Calculated properties

An In atom (bonded to 6 O; 2.72 Å from the defect) at an O vacancy holding two H (charge +2; as one H on metal and a hydroxyl; the missing O was bonded to 1 In and 2 Ga; nearest metals In at 1.8 Å, Ga at 1.8 Å, Ga at 2.7 Å, Ga at 2.9 Å and Ga at 3.5 Å) in amorphous oxide of In and Ga in the atomic ratio 3:1 was studied in r2SCAN (remark: not checked against measurements; a learned potential made the glass; without the cell's charged background, about 0.2 eV higher per unit of positive charge; with the core hole its sign may differ), where its initial-state In 1s binding-energy shift (relative to its element's mean in the defect-free film) equals 0.25 eV and its initial-state In 1s binding-energy shift (relative to the same atom without the defect) equals 0.16 eV.
An O vacancy (charge +1; the missing O was bonded to 2 Ga and 2 Zn; nearest metals Ga at 1.7 Å, Zn at 2.1 Å, Zn at 2.3 Å, Ga at 2.6 Å and Zn at 3.5 Å) in low-density amorphous InGaZnO4 (5.24 g/cm³) was studied in LAK on r2SCAN geometries (remark: not checked against measurements; a learned potential made the glass; the structure isn't a minimum in HSE06; this form is never the stable one in HSE06), where its standard deviation of the whole ESR pattern from In, Ga and H hyperfine splittings equals 77.4 mT, its standard deviation of the whole ESR pattern from In, Ga and H hyperfine splittings (without the nucleus that adds most) equals 18.8 mT and its participation ratio of the spin (as a share of a cell of about 170 atoms) equals 0.039.
The reaction O-H* + MoCl5 → O-MoCl4* + HCl on amorphous WO3 with 4.1 OH per nm² (a model of tungsten's native oxide) (1.46 nm² cell) was studied in HSE06-D3(BJ)//r2SCAN+rVV10 (remark: not checked against measurements; one patch of a glass that a learned potential made), where its reaction energy (from the separated reactants to the adsorbed products) equals -0.28 eV, its reaction energy (from the separated reactants to the separated products) equals 0.13 eV, its reaction energy (from the separated reactants to the separated products, with the surface annealed) equals -0.16 eV and its desorption energy of the gaseous product equals 0.41 eV.
A complex of substitutional In and C in an interstitial position (In_Si–C_i) in diamond cubic Si (Cs-symmetric defect, net charge -1) was studied in PBEsol at r2SCAN's lattice, where its mean distance from C to 3 Si neighbours (for the defect's C, 64-site cell, one k-point) equals 1.781 Å.
An O atom (bonded to 2 In and 1 Zn; 3.90 Å from the defect) at an O vacancy (charge +2; the missing O was bonded to 1 In, 2 Ga and 1 Zn; nearest metals Zn at 2.0 Å, In at 2.1 Å, Ga at 2.2 Å, Ga at 2.3 Å and In at 3.7 Å) in amorphous In-Ga-Zn oxide (In:Ga:Zn = 3:1:2) was studied in LAK on r2SCAN geometries (remark: such values missed their lab check; a learned potential made the glass; includes a lasting rearrangement of the glass), where its quadrupole coupling C_Q of ¹⁷O equals 3.95 MHz.
Within rev-vdW-DF2 on r2SCAN+rVV10 geometries, the reaction Si-OH + HCl → Si-Cl + H2O of one molecule with one Si-OH bond in amorphous Si36O75H6 cell representing SiO2 with one OH per six silicon atoms (at one 1.61 Å bond selected for a low transition-state energy, attacked Si coordinated by 4 O, leaving O by 1 H and 1 Si, Si–O–H angle 125°) (remark: not checked against measurements; the glass is a bond-switching model) is found to have an energy of the molecule beside the bond before it reacts (relative to the free gas and the empty glass) of -0.24 eV.
the aqueous equilibrium [TaF6]⁻ + F⁻ ⇌ [TaF7]²⁻ was studied in DLPNO-CCSD(T)/CBS//B3LYP-D4 plus ωB97M-V/SMD solvation with no outer waters (remark: the same calculation in ωB97M-V/SMD missed its lab check; the method's mean absolute error on like measurements is 9.5 log units), where its log10 of the binding constant at 25 °C equals 8.2.
rutile-type TiO2 with 1 C substituted for Ti per 8 formula units (stress-free, space group Cm) was studied in r2SCAN+rVV10 (remark: not checked against measurements), where its mean bond length of Ti equals 1.919 Å, its shortest bond of Ti equals 1.770 Å, its effective coordination number of Ti equals 5.2, its largest displacement of Ti from its ideal site equals 0.20 Å, its mean bond length of C equals 1.293 Å and its shortest bond of C equals 1.293 Å.
Within r2SCAN+rVV10, an unsupported (101) nanosheet comprising 8 cationic layers of orthorhombic Pca21-ZrO2 (polar c axis, coverage of 3 H2O per 37 Å² on each face) (remark: not checked against measurements; it may have no barrier to the lower form; only metastable) is found to have a mean cation Bader charge in cation layer 7 (counted from the polarization's positive face) of 2.69 e and a mean cation Bader charge in cation layer 8 (counted from the polarization's positive face) of 2.70 e.
Within harmonic transition-state theory on rev-vdW-DF2, the Ru(0001) surface reaction H* + Al(CH3)* → CH4* + Al* (remark: this method missed its lab check on barriers) is found to have a log10 of the forward rate constant in s⁻¹ (200 °C, per site at unit coverages) of -5.9, a log10 of the forward rate constant in s⁻¹ (300 °C, per site at unit coverages) of -2.6, a log10 of the forward rate constant in s⁻¹ (400 °C, per site at unit coverages) of -0.3 and a log10 of the backward rate constant in s⁻¹ (300 °C, per site at unit coverages) of 2.7.
Within r2SCAN+rVV10 with HSE06 band edges, a P-for-Sb substitution (P_Sb) in zincblende GaSb (F-43m, cubic) (under the most favourable growth conditions for the dopant, Δμ_P = -1.03 eV and Δμ_Sb = -0.42 eV relative to the elemental phases) (remark: an unsure finite-size correction; not checked against measurements) is found to have a formation energy with Fermi level at valence band top (charge 0) of 0.42 eV and a formation energy with Fermi level in mid gap of 0.42 eV.
Within r2SCAN, a Zn atom (bonded to 4 O; 3.01 Å from the defect) at interstitial H (charge +1; as a hydroxyl; nearest metals Zn at 2.3 Å, Zn at 2.4 Å, Zn at 2.5 Å, Zn at 2.7 Å and Zn at 3.0 Å) in amorphous oxide of Ga and Zn in the atomic ratio 1:5 (remark: such values missed their lab check; a learned potential made the glass) is found to have a quadrupole coupling C_Q of ⁶⁷Zn of 22.9 MHz and a field-gradient asymmetry η of 0.58.
The etch step (*O)3SiF + HCOOH(g) → (*O)2SiF(OCHO) + *OH (HCOOH breaking the Si-O back bond) on amorphous SiO2 surface with a coverage of 4.1 OH/nm² (site: Si, initial bonds: F 1.59 Å, O 1.60 Å, O 1.61 Å, O 1.63 Å, bond broken: 1.63 Å, cell area: 1.45 nm²) was studied in r2SCAN+rVV10 (remark: one patch of a glass that a learned potential made; one site of one small amorphous model; the reference surface relaxed to a lower form; the surface is metastable, as it has a lower form), where its highest occupied level of the slab (before the step, relative to vacuum) equals -8.43 eV, its lowest unoccupied level of the slab (before the step, relative to vacuum) equals -2.01 eV and its change in the cell's outward dipole (at the transition state, from the surface before the step) equals -0.05 e Å.
a shorted capacitor of polar (Pca21) Hf0.5Zr0.5O2 (111) between Ru(0001) electrodes (6 cation planes thick, ordered alloy, hcp Ru strained to fit the film, abrupt single-domain model, polarization counted from cubic fluorite, with Ta in place of all the outermost cations and 1/2 O added for each outermost cation at its top interface, at the top electrode) was studied in RPBE on r2SCAN+rVV10 geometries (remark: the same calculation in r2SCAN+rVV10 missed its lab check; includes any change in the interface's bonding), where its change in the electron barrier on polarization switching (pointing away from the electrode minus toward it) equals -0.08 eV.
Within r2SCAN, O in an interstitial position (O_i) in RhSi (Pnma, orthorhombic) (another low-energy site, O with 1 Si and 3 Rh neighbors, 1.20 Å from the nearest ideal Si lattice position) (remark: rough, from a coarse k-mesh) is found to have a relaxation volume of 11.6 Å³.
Within r2SCAN, Zn on Ga's site in CuAu-I ordered InGaAs2 (P-4m2) (In and Ga in alternate (001) planes (the real alloy is mostly random), charge -1, atom: Ga with 4 As at 2.44 to 2.49 Å, 4.2 Å from the defect) is found to have a Bader charge of Ga (ground state) of 0.68 e and a change in the Bader charge of Ga (from the perfect crystal) of 0.00 e.